Calculated properties

We ran r2SCAN+rVV10 on a single Na adatom on Mo(110) and found that its d(ad–Mo), shortest, most stable site is 3.20 Å, its adatom height at the lowest-energy site, relative to the outermost atom of the clean surface is 2.78 Å, its Bader charge at the most stable site is 0.81 e and its adatom local spin magnetic moment, magnitude, by Hirshfeld analysis at the energetically most favorable site is 0.00 μB.